Calculated properties

With harmonic transition-state theory on rev-vdW-DF2, we obtain for CNH₂* → CNH* + H* on Ru(101̄5) (remark: this method missed its lab check on barriers) a log10 of the forward rate constant in s⁻¹ at 200 °C of 6.0, a log10 of the forward rate constant in s⁻¹ at 300 °C of 7.3, a log10 of the forward rate constant in s⁻¹ at 400 °C of 8.2 and a log10 of the reverse rate constant in s⁻¹ at 300 °C, per site at unit coverages of -0.2. With harmonic transition-state theory on RPBE//rev-vdW-DF2, we obtain for CH₂CHCH(CH₂)O* → CH₂CHCHCH₂* + O* on Mo(110) a log10 of the forward rate constant in s⁻¹ at 200 °C of 12.4, a log10 of the forward rate constant in s⁻¹ at 300 °C of 12.5, a log10 of the forward rate constant in s⁻¹ at 400 °C of 12.6 and a log10 of the reverse rate constant in s⁻¹ at 300 °C, per site at unit coverages of -5.4.